1. Ca₄BiTe₂I in I4/mmm, no. 139, silicon replacing bismuth, 1 of 4 replaced: DD-RSH-CAM M_tot per cell 1 μ_B, maximum local spin moment 0.185 μ_B
2. CaIrO3-type magnesium metagermanate, gallium replacing magnesium, 1 of 6 replaced: r2SCAN+rVV10 M_tot per cell 0.926 μ_B, maximum local spin moment 0.417 μ_B
3. potassium tin tribromide in Cmcm, no. 63, neutral tin-on-bromine antisite defect (next to 2 Sn), 30 atoms per supercell: r2SCAN M_tot per cell 1 μ_B, maximum local spin moment 0.220 μ_B
4. Ti₂VO₆ in P4₂/mnm, no. 136, neutral hydrogen interstitial defect, 36 atoms per supercell: LDA M_tot per cell 5 μ_B, maximum local spin moment 1.106 μ_B